Simulation summary

At the PBEsol ΔSCF on r2SCAN geometries level, a F atom occupying an O lattice site adjacent to a N atom occupying an O lattice site in IGZO in P2/m (Ga and Zn ordered in rows, charge 0, on the O site with 2 Ga at 1.88 to 2.15 Å and 2 Zn at 1.97 Å and the O site with 2 Ga at 1.89 to 1.90 Å and 2 Zn at 1.99 to 2.34 Å, atom: F with 1 Ga at 1.92 Å and 2 Zn at 2.06 to 2.22 Å, part of the defect) (remark: such values missed their lab check, which had only other elements) shows a F 1s XPS chemical shift vs. F on the O site (q = +1) of -0.23 eV.

At the RPBE//rev-vdW-DF2 level, the reaction SiBrCl2* → SiCl2* + Br* on Si-terminated tetragonal MoSi2(112) (remark: not checked against measurements) shows a ΔE_rxn (species adsorbed separately) of -0.19 eV.

According to RPBE on rescaled rev-vdW-DF2 geometries, the Ge_Si defect 4.9 Å beneath the Ni/Si-terminated (111) surface of NiSi (shortest axis b, longest axis c) (remark: the same calculation in rev-vdW-DF2 missed its lab check on pure metals) has an E_sub (Ge replacing Si, solid Ge and Si as references) of 0.49 eV.

At the PBEsol on rescaled r2SCAN geometries level, a freestanding 0.68-nm-thick (110)-oriented thin film of iridium in Fm-3m (thickness: 5 atomic layers, adsorbate: F (ordered, top side only), coverage: 9.5 atoms/nm²) (remark: this method missed its lab check on elements' work functions) shows a mean work function φ (upper and lower surfaces) of 6.22 eV.

At the harmonic transition-state theory on optB88-vdW//rev-vdW-DF2 level, the reaction NH* → H* + N* on N/Ti-terminated TiN(100) (remark: the same calculation in rev-vdW-DF2 missed its lab check on barriers) shows a base-10 logarithm of the forward reaction rate constant in s⁻¹ at 200 °C of -12.9, a base-10 logarithm of the forward reaction rate constant in s⁻¹ at 300 °C of -8.5, a base-10 logarithm of the forward reaction rate constant in s⁻¹ at 400 °C of -5.4 and a log10 of the backward rate constant in site⁻¹ s⁻¹ at 300 °C and unit coverages of 4.7.

According to transition-state theory on optB88-vdW//r2SCAN+rVV10, the reaction Hf(NMe2)4 → C8H23HfN4* + H* (by C-H scission; Hf(NMe2)4 = tetrakis(dimethylamido)hafnium) at a full inhibitor layer of pyridine (bound by pyridine → C5H4N* + ½ H2; 4.6 per nm²) on clean molybdenum (110) surface (1.54 nm² supercell, gas pressure 10 Pa) (remark: not checked against measurements; a product has no bond to the surface, and might desorb; with estimated vibrations) has a lg(k_rev/s⁻¹), T = 250 °C of 0.9.

At the scalar-relativistic LDA level, an isolated pair of neutral Zn and Ru atoms (lowest electronic state found, head-on collision, by centre-of-mass energy) (remark: not checked against measurements) shows a distance of closest approach at 1 eV of 1.833 Å, a distance of closest approach at 3 eV of 1.725 Å, a distance of closest approach at 10 eV of 1.540 Å, a distance of closest approach at 30 eV of 1.314 Å, a distance of closest approach at 100 eV of 1.057 Å and a distance of closest approach at 300 eV of 0.827 Å.

At the LAK on r2SCAN geometries level, an O atom (neighbours Ga at 1.84 Å (which has 4 O), Zn at 1.90 Å (3 O), Zn at 2.13 Å (4 O), In at 2.37 Å (6 O); 3.01 Å from the defect) at an O vacancy (charge +2; the missing O was bonded to 1 In, 1 Ga and 1 Zn; nearest metals Zn at 2.4 Å, In at 2.9 Å, Ga at 3.2 Å, Ga at 3.3 Å and Ga at 3.4 Å) in amorphous phase of In-Ga-Zn-O with 1:3:2 cation stoichiometry (remark: such values missed their lab check; a learned potential made the glass) shows a ¹⁷O quadrupole coupling constant (C_Q) of -3.63 MHz and an asymmetry parameter of the nuclear quadrupole interaction of 0.73.

According to rev-vdW-DF2, the Ni(CH2CHCH2)2 adsorbate on the Al/Ni-terminated NiAl(110) facet has a shortest Ni_ads–Ni_surf distance of 2.42 Å, a smallest bond length between Ni of the adsorbate and Al of the surface of 2.50 Å, a smallest bond length between C of the adsorbate and Al of the surface of 2.10 Å, a longest Ni-C bond length in the adsorbate of 2.29 Å and a largest C-C bond length inside the adsorbate of 1.50 Å.

At the detailed balance with unit sticking on rev-vdW-DF2 level, Ni(dmap)2 adsorbed on Ni(111) (dmap: 1-dimethylamino-2-propoxide) (remark: this method missed its lab check on binding energies) shows a log10(k_des/s⁻¹) at 200 °C of -6.0, a log10(k_des/s⁻¹) at 300 °C of -1.8 and a log10(k_des/s⁻¹) at 400 °C of 1.1.

According to r2SCAN+rVV10 on rescaled rev-vdW-DF2 geometries, a single Pd-for-Ti substitution 4.7 Å under the terminating Si plane of C54 TiSi2(111) (axes chosen so that a < b < c) (remark: the same calculation in rev-vdW-DF2 missed its lab check on pure metals; the clean surface is partly reconstructed) has an E_sub (Pd replacing Ti, solid Pd and Ti as references) of 1.81 eV.

At the DFT-HSE06 level, Fe on Si's site in α-quartz SiO2 in P3221 (charge +1, spin 3/2, about C2 symmetry, nucleus: Si with 4 O at 1.60 to 1.69 Å, 3.13 Å from the atom with the most spin, mean of 2 alike) shows an atomic spin population (Voronoi partitioning) of 0.008 electrons, a s-projected spin magnetization within the atom's PAW sphere of 0.002 electrons, a site-projected net spin of p character (PAW sphere) of 0.004 electrons and a d-projected spin magnetization within the atom's PAW sphere of 0.002 electrons.

According to DFT-r2SCAN, an O atom (bonded to 2 Ga and 1 Zn; 3.49 Å from the defect) at an O vacancy (charge +2; the missing O was bonded to 4 Zn; nearest metals Zn at 2.2 Å, Zn at 2.6 Å, Zn at 3.0 Å, Ga at 3.1 Å and Zn at 3.2 Å) in amorphous Ga-Zn oxide (Ga:Zn = 1:2) (remark: not checked against measurements; a learned potential made the glass; without the cell's charged background, about 0.2 eV higher per unit of positive charge; with the core hole its sign may differ) has an initial-state oxygen 1s core-electron binding energy minus its mean value in the film without defects of -0.07 eV and an initial-state oxygen 1s core-electron binding energy minus that of the same atom without the defect of -0.16 eV.

At the PBE0-D3(BJ)//ωB97X-D3(BJ) level, the oxidative addition Co(CO)2(NO)(g) + HCl(g) → CoHCl(CO)2(NO)(g) (remark: the same calculation in ωB97M-V missed its lab check on activation energies; spin-contaminated) shows an enthalpic barrier at 298 K from infinitely separated reactants along the singlet reaction path of 14.5 kJ mol⁻¹.

According to scalar-relativistic r2SCAN, a two-atom system of uncharged Cr and Tl in free space (energetically most favorable electronic state identified) has an ε_HOMO(R = 2.2 Å) of -3.23 eV, an ε_HOMO(R = 2.4 Å) of -3.48 eV and an ε_HOMO(R = 2.6 Å) of -3.49 eV.

According to r2SCAN+rVV10, one Cr atom on free-standing monolayer 1H-WS2 with O in place of one S of the upper face (remark: this method missed its lab check) has a binding energy at the global-minimum site with respect to the free atom, positive if bound of 1.11 eV, an adsorption energy at the most stable site relative to bulk Cr, negative if more stable than the bulk of 2.64 eV and a lowest-energy-site energy with respect to an adatom on the pristine monolayer of -0.07 eV.